Simulation summary

- rhombohedral ordered Cd₀.₄Zn₀.₆S (R3m, No. 160), (11-20) facet, 3.9 Å thick film: AM05 specific surface energy 0.3 J m-2
- t-HfO₂, (101) facet, 11.7 Å thick film: MACE-MPA-0 (machine-learned potential) specific surface energy 1.0 J m-2
- orthorhombic ordered Mg₀.₂Cd₀.₈S₀.₂Se₀.₈ (Imm2, No. 44), (100) facet, 8.5 Å thick film: PBE+D3 (remark: doubtful: it includes the strain energy of another functional's geometry) specific surface energy 0.6 J m-2
- hexagonal HINi (P6₃/mmc, No. 194), (11-20) facet, 4.4 Å thick film: PBE specific surface energy 0.1 J m-2
- MgCdZn2O4 (P3m1), (11-20) surface, 8.3 Å film: PBEsol specific surface energy 0.9 J m-2
- In3Ga2AlP6 (C2), (100) surface, 6.0 Å film: PBEsol specific surface energy 0.8 J m-2
- trigonal N₂SiZn (P3m1, No. 156), (11-20) facet, 7.7 Å thick film: PBE specific surface energy 0.9 J m-2
- orthorhombic O₂Ti (Pnma, No. 62), (010) facet, 7.5 Å thick film: revPBE specific surface energy 0.3 J m-2; vs expt.: O2Ti (rutile, P42/mnm): mean surface energy 2.2 J/m² (anhydrous surface)
- orthorhombic CoGeNiSi (Pmc2₁, No. 26), (010) facet, 5.8 Å thick film: r²SCAN specific surface energy 2.2 J m-2
- hexagonal STi (P-6m2, No. 187), (11-20) facet, 4.9 Å thick film: LDA specific surface energy 2.1 J m-2
- alpha-MoSi₂, (110) facet, 6.8 Å thick film: PET-OMat-S (machine-learned potential) specific surface energy 2.0 J m-2
- tetragonal ordered CdS₀.₄Se₀.₄Te₀.₂ (I-4m2, No. 119), (100) facet, 8.6 Å thick film: PBEsol specific surface energy 0.3 J m-2
- tetragonal GeO₄Ti (P-42₁m, No. 113), (001) facet, 5.9 Å thick film: r²SCAN (remark: doubtful: it includes the strain energy of another functional's geometry) specific surface energy 1.2 J m-2
- orthorhombic HfPdSi (Pnma, No. 62), (001) facet, 15.0 Å thick film: LDA (remark: doubtful: it includes the strain energy of another functional's geometry) specific surface energy 2.9 J m-2
- hexagonal HfN₂V (P-6m2, No. 187), (11-20) facet, 8.8 Å thick film: vdW-DF-cx (remark: doubtful: it includes the strain energy of another functional's geometry) specific surface energy 2.6 J m-2
- orthorhombic ordered InTe₀.₅S₀.₅ (Pmn2₁, No. 31), (100) facet, 4.2 Å thick film: SevenNet-0 (machine-learned potential) specific surface energy 0.1 J m-2
- zinc-blende CTi (F-43m, No. 216), (110) facet, 11.6 Å thick film: PET-OMAD-S (machine-learned potential) specific surface energy 1.9 J m-2; vs expt.: CTi (Fm-3m): mean surface energy 1.19 J/m² (polycrystal)
- zinc-blende GaSb (F-43m), (110) surface, 4.3 Å film: MACE-MPA-0 (machine-learned potential) specific surface energy 0.4 J m-2
- tetragonal AlGaN₃Sc (I4mm, No. 107), (110) facet, 6.5 Å thick film: PBEsol specific surface energy 1.1 J m-2
- rutile O₂V (P4₂/mnm, No. 136), (100) facet, 9.1 Å thick film: r²SCAN (remark: doubtful: it includes the strain energy of another functional's geometry) specific surface energy 0.8 J m-2
- Ba-122 (As₂BaFe₂), (101) facet, 7.5 Å thick film: PBEsol (remark: doubtful) specific surface energy 1.2 J m-2
- rhombohedral ordered Cd₀.₅Hg₀.₅S₀.₅Se₀.₅ (R3m, No. 160), (11-20) facet, 8.6 Å thick film: r²SCAN specific surface energy 0.3 J m-2
- AlB2-type B₂Mo, (10-11) facet, 10.2 Å thick film: PET-OMat-S (machine-learned potential) specific surface energy 1.0 J m-2
- rhombohedral Ag (R-3m, No. 166), (0001) facet, 4.9 Å thick film: rev-vdW-DF2 specific surface energy 1.0 J m-2; vs expt.: Ag (Fm-3m): mean surface energy 1.13 J/m² (solid-vapor)